r2SCAN molecular dynamics gives the recoil ejection of SiH from the surface of Si0.5Ge0.5(100)-(2×1), with one H on each dimer atom (kick along the outward normal to the group SiH as a whole, which has 2 Si-Si and 1 Si-Ge bonds to the surface and whose Si lies 1.54 Å below the highest atom, 1.22 nm² cell at 0 K) (remark: not checked against measurements) an estimated outward translational kinetic energy of emitted SiH far from the surface, given a recoil of 9.431 eV of 0.69 eV and an estimated outward translational kinetic energy of emitted SiH far from the surface, given a recoil of 10.02 eV of 1.74 eV.